At the DFT (r2SCAN) level, BaCu2(AsO4)2 (space group P-1) shows a gap slope with pressure of 1.2 meV/GPa, a computed gap slope with log volume of -0.05 eV, a computed least direct gap slope with log volume of -0.09 eV, a log moment slope with log volume of 0.04 and a hydrostatic bulk modulus of 45.9 GPa.
According to r²SCAN+U, NiScF6 (space group R-3) has a shear modulus of 33.9 GPa, a Young's modulus of 69.1 GPa, a Poisson ratio of 0.02, a density of 3.48 g/cm³, a hydrostatic bulk modulus of 18.5 GPa and a universal anisotropy index of 4.0.
At the DFT (r2SCAN) level, CdPH (space group Ama2) shows a field gradient Vzz (Cd) of -5.99 ×10²¹ V/m², a field gradient's asymmetry (Cd) of 0.49, a field gradient Vzz (P) of 3.49 ×10²¹ V/m², a field gradient's asymmetry (P) of 0.46, a field gradient Vzz (H) of 1.77 ×10²¹ V/m² and a field gradient's asymmetry (H) of 0.02.
At the DFT (r2SCAN) level, Ba5Ga2Bi (space group I4/mcm) shows a states at the Fermi level per eV per atom of its element (Ba 5d) of 0.42, a states at the Fermi level per eV per atom of its element (Ga 4s) of 0.018, a states at the Fermi level per eV per atom of its element (Ga 4p) of 0.50, a states at the Fermi level per eV per atom of its element (Bi 6s) of 0.003 and a states at the Fermi level per eV per atom of its element (Bi 6p) of 0.054.